Q: What does PBEsol ΔSCF on r2SCAN geometries give for a defect pair of carbon incorporated on the silicon sublattice and interstitial copper in alpha-quartz SiO2 (space group P3221) (charge +1, atom: C with 4 O at 1.36 to 1.45 Å, part of the defect) (remark: such values missed their lab check)?
A: The core-level C 1s binding-energy shift (relative to C on Si's site at charge 0) is 1.01 eV.